DFT results

hydroxylated monoclinic HfO2(-111), with 2.3 terminal OH and 2.3 bridging OH per nm², C atom (in C12H30N4W; bonded to N and 3 C; C-N 1.51 Å, C-C 1.53 to 1.54 Å) of reacted W(NtBu)2(NMe2)2 (turned into C12H31N4OW (with OH from the slab, on Hf and O)), coverage 0.57 per nm²
functional: r²SCAN ΔSCF on r²SCAN+rVV10 geometries
remark: its lab check passed, but had no case like this; other products may be lower
BE(C 1s) relative to E_vac of the surface prior to adsorption (single-line experimental calibration): 290.56 eV